amorphous HfO2, reaction Hf-O + NH3 → Hf-NH2 + H-O of one molecule with one Hf-O bond, at one 2.25 Å bond picked as typical, with the attacked Hf bonded to 6 O, and the leaving O to 3 Hf at angles of 106° and 140° to the bond by PBE0-D3(BJ) on r²SCAN+rVV10 geometries (remark: barely checked against measurements; a learned potential made the glass; other bonds change too; probably about 0.2 eV too low, to judge by coupled cluster on molecules; the search is unsure in glasses with a metal; includes the molecule's move from another atom, where it may react more easily; the attacked bond doesn't fully break) => ΔE‡ relative to the molecule's lowest minimum beside the bond 1.84 eV
sapphire (aluminium oxide), Si substitutional on Al adjacent to an O self-interstitial, charge +1, atom: Si with 6 O at 1.65 to 1.89 Å, part of the defect by PBEsol ΔSCF on r²SCAN geometries (remark: such values missed their lab check; the frozen core may make Si's shifts 10 to 20% too large) => Si 2p BE shift referenced to the silicon-on-aluminum defect with charge +1 -0.39 eV